1. bixbyite In2O3 (#206), Cd_In defect, charge +1, spin 1, on the In site with 6 O at a mean 2.19 Å, about C2 symmetry, nucleus: In with 6 O at 2.15 to 2.27 Å, 2.27 Å from the atom with the most spin, mean of 2 alike: DFT-HSE06 (remark: a lower, rearranged state exists) ¹¹⁵In nuclear quadrupole coupling constant 169 MHz, asymmetry parameter of the electric-field-gradient (EFG) tensor 0.38, site spin magnetisation (Voronoi-cell integration) -0.005 electrons, s-orbital spin population in the atom's PAW sphere -0.003 electrons, N_p↑ − N_p↓ in the atom's PAW sphere -0.004 electrons